DFT results

compound  case  method  remark  unit-cell dimension a [Å]  unit-cell edge length b [Å]  c [Å]  V_f.u. [Å3]  average M–X–M angle between connected octahedra [deg]  largest cell-angle deviation Δθ_max from 90° [deg]
perovskite BaZrO₃ with 1 Zr replaced by Zn and 2 Ba by La in a supercell of 8 formula units  lowest-energy configuration found, zero stress, space group P1, pseudocubic axes with a ≤ b ≤ c  r²SCAN+rVV10  not checked against measurements  4.145  4.156  4.162  71.70  163.4  0.1